Simulation summary

titanium trisulphide (TiS3) [P2_1/m], Rh substitutional on S (site 2 of 3), 1-in-24 replacement by mBEEF -> calculated E_gap (HOMO-LUMO) 0.000 eV
Cd3Hg3SeTe5 [Cm], S substitutional on Te (site 4 of 5), 20% S doping by PBEsol -> calculated E_gap (HOMO-LUMO) 0.000 eV
Hf3Au2Al [Fd-3m], neutral Au-on-Al antisite defect, calculated in a cell of 24 atoms by SCAN+rVV10 -> calculated E_gap (HOMO-LUMO) 0.000 eV
Ga4NPAs2 [Amm2], Sb substitutional on As, 1-in-8 replacement by LDA -> calculated E_gap (HOMO-LUMO) 0.000 eV